DFT results

* MgCd2SSe2 [No. 44]: PET-OMat-S (machine-learned potential) shear modulus (Hill average) 16.67 GPa, Young's modulus (Hill average) 44.79 GPa, Poisson's ratio (Hill average) 0.344, longitudinal speed of sound in a polycrystal 3.980 km/s, transverse speed of sound in a polycrystal 1.943 km/s, elastic Debye temperature 215.2 K